Simulation summary

formula & system & theory & remark & interfacial O–W contact density (O in the film, W in the electrode) [per nm²] & smallest interatomic separation between film-side O and electrode-side W [Å] & avg. contact length, film O to electrode W [Å] & interfacial Zr–W contact density (Zr in the film, W in the electrode) [per nm²] & smallest interatomic separation between film-side Zr and electrode-side W [Å] & avg. contact length, film Zr to electrode W [Å] \\
\hline
short-circuited W(110)/Pca2_1-Hf0.5Zr0.5O2(001)/W(110) heterostructure & 8 cation planes thick, ordered alloy, bcc W strained to fit the film, abrupt single-domain model, polarization counted from cubic fluorite, with Al in place of all the outermost cations and 1/2 O removed for each outermost cation at its top interface, polarized toward the top interface, at the interface that the polarization points away from & r2SCAN+rVV10 & not checked against measurements & 18.9 & 2.07 & 2.18 & 13.9 & 2.94 & 3.41 \\
a shorted capacitor of polar (Pca21) ZrO2 (001) between W(110) electrodes & 6 cation planes thick, bcc W strained to fit the film, abrupt single-domain model, polarization counted from cubic fluorite, at the interface that the polarization points toward & r2SCAN+rVV10 & not checked against measurements & 8.8 & 2.01 & 2.08 & 28.8 & 2.84 & 3.26 \\